Q: What does r²SCAN give for a Ge dangling bond backed by two Si and one Ge near the interface of SiO2 on relaxed Si0.5Ge0.5(001) (0.5 Å into the Si0.5Ge0.5 from interface 2, total charge +1, reaction: Ge-H + H on an anion → bare Ge + H2) (remark: one path at one site in one model; only H's modes are counted; the same calculation in HSE06 missed its lab check)?
A: The ZPE correction to the forward barrier (H) is -0.112 eV, the zero-point energy contribution to the forward reaction barrier for deuterium is -0.079 eV, the change in reverse barrier height due to zero-point energy, H case is 0.048 eV, the zero-point vibrational energy correction to the reverse activation barrier, deuterium isotope is 0.034 eV, the ΔZPE of reaction for H is -0.160 eV and the ΔZPE of reaction for D is -0.113 eV.